bare W(110), B atom (bonded to 3 F, and to 3 W of the surface) of intact adsorbed BF3, coverage 0.88 per nm² | r2SCAN+rVV10 | d_min(B–F): 1.39 Å | longest B–F bond length: 1.41 Å | shortest B(adsorbate)–W(surface) bond length: 2.45 Å | length of the longest bond from boron to surface tungsten: 2.57 Å | vertical distance above the highest heavy atom of the adsorbate-free surface: 1.9 Å